Simulation summary

crystal & space group & case & functional & remark & result \\
\hline
NbP & No. 187 & -2.25% biaxial (10$\bar{1}$0) strain at constant perpendicular cell length & SCAN & - & mean density of states in a window of roughly ±0.2 eV centred on E$_{F}$ 0.263 states/eV per atom; Fermi-surface average of v$_{F}$ 3.507 10⁵ m/s; total energy per atom referenced to zero strain 26.79 meV/atom; mean in-plane normal stress in the tension-positive convention -12.25 GPa \\
AlGa$_{2}$PAs$_{2}$ & No. 156 & +1% isotropic strain within the (0001) plane & PBE & - & ε$_{⊥}$ (normal to the (0001) plane) -0.431 % \\
MnFeCoPt & Pmm2 & - & PBEsol & - & net spin moment 0.0 Bohr magnetons per atom \\
Co$_{9}$Fe$_{4}$Y$_{3}$B$_{2}$ & No. 191 & - & PBE & - & maximum local spin moment 2.570 μ_B \\
Mg$_{3}$Cd$_{3}$SSe$_{5}$ & No. 156 & - & PBEsol & - & m$_{e}$* 0.14 mₑ \\
WMo$_{3}$S$_{5}$Se$_{3}$ & No. 156 & +0.8% isotropic strain within the (0001) plane & HSE06@PBE & - & computed VBM–CBM gap 1.0 eV \\
SnCoNa$_{2}$O$_{4}$ & No. 12 & -2% isotropic strain within the (001) plane & PBE & doubtful & m$_{e}$* 2.19 mₑ \\
WS$_{2}$ & - & 2D slab, biaxially strained in plane by +3% & PBEsol & - & mean NN distance 2.420 Å; thickness between the outermost atoms 3.071 Å; shortest bond length from W to its first coordination sphere 2.420 Å; longest W bond length in the first coordination shell 2.420 Å \\